compound	space group	system	method	maximum phase-matched d_eff at 1064 nm [pm/V]	d_eff²/n³ for phase-matched SHG at 1064 nm [pm²/V²]	orientationally averaged second-order non-linear coefficient d for a 1064 nm pump [pm/V]	d_max at 1064 nm for E(2ω) ∥ E(ω) [pm/V]
Li3BeTeCl3	R3m	wavelength: 1064	at 1064 nm, r²SCAN carried to HSE06's gap by Miller's rule	0.42	0.028	3.99	5.13
rhombohedral Bi₄Ti₂SnO₁₂	R3	wavelength: 1064	at 1064 nm, r²SCAN carried to HSE06's gap by Miller's rule	6.55	3.09	7.33	9.99
BaH(BH4)	P63mc	wavelength: 1064	at 1064 nm, r²SCAN carried to HSE06's gap by Miller's rule	0.44	0.03	1.32	3.22